| formula | symmetry | system | functional | remark | result |
|---|---|---|---|---|---|
| pristine Mo(110) | - | band of the antisymmetric stretch of H bonded to Mo and Si (mixed with the symmetric stretch of H bonded to Mo and Si; 4 modes per cell) at the reacting site after the step Si2H6 → SiH3* + SiH3*, simulation cell of 1.1 nm² | rev-vdW-DF2 | such values missed their lab check in r2SCAN+rVV10; the product may have lower forms | intensity-weighted average harmonic wavenumber 999 1/cm |
| baddeleyite-type HfO2 | - | (Ca_{Hf} + N_{O}) complex, charge +3, at a 3-fold site of O, C1 symmetry, local vibrational mode: the 2nd highest of 2 | HSE06 at r2SCAN's lattice | its lab check passed, but had no case like this; the structure may be metastable in r2SCAN; may lie within the host's longitudinal optical band | harmonic mode frequency ω (96-site supercell, Brillouin zone sampled at one point) 965 1/cm |
| zincblende CdTe | F-43m | (F_{Te} + Vac_{Cd}) complex, charge -1, Cs symmetry, local vibrational mode: the 2nd highest of 2 | PBEsol at r2SCAN's lattice | - | harmonic mode frequency ω (64-site supercell, Brillouin zone sampled at one point) 184 1/cm |
| hydroxylated α-Al2O3(0001) slab bearing 15.3 bridging OH per square nanometer of surface | - | band of the antisymmetric Hf-O stretch of O bonded to two Al and Hf (mixed with the skeletal bend at Al bonded to six O; the higher in wavenumber of 2 such; one mode per cell) at the reacting site after the step O-H* + (O)2HfCl2* → (O)3HfCl* + HCl (earlier: HfCl4 binds at O-H and loses Cl as HCl, then the grafted group loses Cl as HCl to another O-H), simulation cell of 1.4 nm² | r2SCAN+rVV10 | such values missed their lab check in r2SCAN+rVV10; the product may have lower forms; less sure, as it couples to atoms that were held | ν̃_harm 794 1/cm; harmonic wavenumber with deuterium substituted for hydrogen 791 1/cm |
| SiO2(101) (α-cristobalite, 4.9 single silanols/nm²) | - | band of the O-H stretch of weakly hydrogen-bonded OH bonded to Si (the 2nd highest in wavenumber of 3 such; one mode per cell) at the reacting site after the step O-H* + HfI4 → O-HfI3* + HI, simulation cell of 1.6 nm² | DFT-PBEsol | such values missed their lab check in r2SCAN+rVV10; the product may have lower forms | ν̃_harm 3471 1/cm |
| Si(100)-(2×1), with one H on each dimer atom | - | band of the bend of CH bonded to two C (mixed with the C-C stretch of CH bonded to two C; the 4th highest in wavenumber of 9 such; one mode per cell) at the reacting site after the step Si-H* + SiPh(OMe)3 → Si-SiPh(OMe)2* + MeOH, 1.2 nm² cell | r2SCAN+rVV10 | the product may have lower forms | ν̃_harm 1094 1/cm |
| pristine Al(111) | - | band of the Al-O stretch of O bonded to Al and Mo (mixed with the Mo-O stretch of O bonded to Al and Mo; the lower in wavenumber of 2 such; one mode per cell) at the reacting site after the step MoO2Cl2 → MoO2Cl* + Cl*, simulation cell of 1.1 nm² | DFT-PBEsol | such values missed their lab check in r2SCAN+rVV10; the product may have lower forms | ν̃_harm 506 1/cm |
| zincblende GaAs | - | (B_{Ga} + Zn_{Ga}) complex, charge -1, Cs symmetry, local vibrational mode: the 2nd highest of 3 | PBEsol at r2SCAN's lattice | - | harmonic mode frequency ω (64-site supercell, Brillouin zone sampled at one point) 501 1/cm |
| β-Si3N4(0001) with 6.0 NH2 and 6.0 NH per nm² | - | band of the bend of NH bonded to Hf and Si (mixed with the motion of the slab's own bonds; one mode per cell) at the reacting site before the step N-Hf(NH2)(NMe2)2* + NH3 → N-Hf(NH2)2(NMe2)* + HNMe2 (earlier: Hf(NMe2)4 binds at N-H and loses NMe2 as HNMe2, then NH3 replaces the grafted group's NMe2 with NH2, releasing HNMe2), 1.5 nm² cell | rev-vdW-DF2 | such values missed their lab check in r2SCAN+rVV10 | ν̃_harm 950 1/cm |
| Ru(0001), with a quarter layer of O in hcp hollows (2×2) | - | band of the Ru-O stretch of O bonded to C and three Ru (2 modes per cell) at the reacting site after the step MeOH → OMe* + H* (MeOH dissociates at a bond to H), 1.0 nm² cell | DFT-PBEsol | such values missed their lab check in r2SCAN+rVV10; the product may have lower forms | intensity-weighted average harmonic wavenumber 342 1/cm |
| rhombohedral LaAlO3 | - | (N_{O} + Sr_{La}) complex, charge +2, C1 symmetry, further mode above the host's phonon bands: the 3rd highest of 3, largest on an O with 2 Al and 3 La as neighbours | DFT-r2SCAN | - | ν_harm 830 1/cm |
| wurtzite GaN | P6_3mc | (Fe_{Ga} + P_{N}) complex, charge 0, C3v symmetry, local vibrational mode: the 2nd highest of 2, mainly a stretch of Fe-P, in a phonon gap | PBEsol at r2SCAN's lattice | its lab check passed, but had no case like this | ν_harm 428 1/cm |
| Cu2O | Pn-3m | Na on Cu's site next to interstitial H, charge +1, C1 symmetry, local vibrational mode: the highest of 6, mainly a stretch of O-H | DFT-r2SCAN | the structure may be metastable in r2SCAN | ν_harm 3368 1/cm; harmonic vibrational frequency of the deuterated defect (H → D) 2453 1/cm; harmonic frequency ω with an O atom 0.98 Å away from the defect's H labeled as ¹⁸O instead of ¹⁶O 3357 1/cm |
| 4H-SiC | P6_3mc | (Sc_{Si} + O_{i}) complex, 4H polytype, charge 0, Cs symmetry, local vibrational mode: the highest of 2, mainly a stretch of C-O | RPBE at r2SCAN's lattice | - | ν_harm 1208 1/cm |
| 2H-WSe2 | P63/mmc | N on Se's site next to Ta on W's site, 2H polytype, at the measured lattice, charge 0, Cs symmetry, local vibrational mode: the highest of 4 | DFT-PBEsol | - | ν_harm 609 1/cm |
| HfZrO4 | Pc | N on O's site next to Y on Hf's site, polar orthorhombic phase, Hf and Zr in alternate (001) planes, charge +3, at a 3-fold site of O, C1 symmetry, local vibrational mode: the highest of 2 | PBEsol at r2SCAN's lattice | its lab check passed, but had no case like this | ν_harm 1106 1/cm |